- the gas-phase dissociative ionization e⁻ + AuF → Au + F⁺ + 2 e⁻: CCSD(T)//ωB97X-D3(BJ) (remark: not checked against measurements) thermochemical threshold energy at 0 K 20.32 eV
- gas-phase dissociative ionization e⁻ + Zr(NH2)3(NMe2) → Zr(NH2)3⁺ + NMe2 + 2 e⁻: PBE0-D3(BJ)//ωB97X-D3(BJ) (remark: not checked against measurements) thermochemical threshold energy at 0 K 9.30 eV